First-principles data

Compound  Space group  Theory  Incompressibility [GPa]
orthorhombic YPdGe  No. 62  r2SCAN  113
orthorhombic Ni2CrS4  No. 74  r2SCAN  86
tetragonal Mn2Ga5  No. 127  r2SCAN  83
double perovskite NiMnIn2O6  -  r2SCAN+U  194